At the DFT (r2SCAN) level, CuFeSb (space group P4/nmm) shows a states at the Fermi level of 0.38 per eV per atom. At the DFT (r2SCAN) level, AgScY (space group I4mm) shows a states at the Fermi level of 0.72 per eV per atom. At the DFT (r2SCAN) level, Sn4IrRhMg2 (space group Amm2) shows a states at the Fermi level of 0.30 per eV per atom. At the r2SCAN+rVV10 level, SnInSb (space group P3m1) shows a states at the Fermi level of 0.36 per eV per atom. According to DFT (r2SCAN), FeMnTiSi (space group F-43m) has a states at the Fermi level of 0.73 per eV per atom. At the DFT (r2SCAN) level, CuIr3La2Sb4 (space group P-4m2) shows a states at the Fermi level of 0.42 per eV per atom. According to r2SCAN+U, quadruple perovskite Cr4Cu3CeO12 has a states at the Fermi level of 0.12 per eV per atom. At the DFT (r2SCAN) level, Au3PdLa (space group P21/m) shows a states at the Fermi level of 0.36 per eV per atom. According to DFT (r2SCAN), CoFe7 (space group Pmmm) has a states at the Fermi level of 0.60 per eV per atom. According to r2SCAN+rVV10, MnVSe4 (space group C2/m) has a states at the Fermi level of 0.31 per eV per atom. At the DFT (r2SCAN) level, Mn3Cu3Se8 (space group R-3m) shows a states at the Fermi level of 0.58 per eV per atom. According to r2SCAN+rVV10, CaLa3Y2Se6 (space group C2/m) has a states at the Fermi level of 0.46 per eV per atom. According to DFT (r2SCAN), BaZnIn2Sn (space group I4mm) has a states at the Fermi level of 0.21 per eV per atom. At the DFT (r2SCAN) level, FeRhPt14 (space group Amm2) shows a states at the Fermi level of 1.22 per eV per atom. According to DFT (r2SCAN), Au3CuSr2Ge4 (space group P-4m2) has a states at the Fermi level of 0.35 per eV per atom. According to DFT (r2SCAN), LaCu (space group Pm-3m) has a states at the Fermi level of 0.68 per eV per atom.